Crystal & Space group & Case & Functional & Remark & Result & expt. \\
\hline
VRb2Cl3F & Immm, No. 71 & under uniaxial strain of +2.4% in the [001] direction & mBEEF & not the ground state & largest spin moment on one atom 2.701 μB & - \\
MnTe & P42/mnm & - & HSE06 & not the ground state & largest spin moment on one atom 4.709 μB & MnTe (NiAs type, P63/mmc): ordered moment 5 μB (for Mn) \\
AlFeLa2O6 & I4/m, No. 87 & +3% (001) biaxial strain & PBEsol+U & not the ground state & largest spin moment on one atom 4.256 μB & - \\
K2FeGeTe4 & I-42m & +0.5% uniaxial strain along [001] & HSE06 & - & largest spin moment on one atom 3.587 μB; energy relative to the unstrained cell -0.437 meV/atom; uniaxial stress, positive in tension 0.409 GPa & - \\